Simulation summary

Compound & Space group & Case & Method & Remark & Result \\
\hline
monoclinic rubidium molybdate & - & uniaxial strain ∥ [100]: +2.25%, transverse dimensions constant & PBEsol & - & hole effective mass (harmonic mean over directions) 3.827 m_0; E$_{strain}$ 1.016 meV per atom; σ (uniaxial, tension positive) 0.990 GPa \\
Sn$_4$SSe$_2$Te & Pm & - & rev-vdW-DF2 & - & hole effective mass (harmonic mean over directions) 0.260 m_0 \\
Ga$_2$AlN$_3$ & Cc & ε$_{biax}$ = -3% in the (001) plane & vdW-DF-cx & - & hole effective mass (harmonic mean over directions) 0.510 m_0 \\
Cs2Pt3S2Se2 & Fmm2 & - & RPBE & - & hole effective mass (harmonic mean over directions) 1.084 m_0 \\
Cd$_6$S$_5$Se & P3m1 & ε$_{biax}$ = -0.8% in the (10$\bar{1}$0) plane & GLLB-SC & - & hole effective mass (harmonic mean over directions) 0.475 m_0 \\
LiLa$_4$AuO$_8$ & Cmmm & +4.5% [001] uniaxial strain & PBEsol & doubtful & hole effective mass (harmonic mean over directions) 4.054 m_0 \\
LiLaV$_2$O$_7$ & I$\bar{4}$m2 & - & PBEsol & doubtful: the gap is so narrow that the bands may be inverted & hole effective mass (harmonic mean over directions) 1.312 m_0 \\
NaAgBr$_2$ & P3m1 & keeping the NaAgCl$_2$ lattice & TPSS & - & hole effective mass (harmonic mean over directions) 0.919 m_0 \\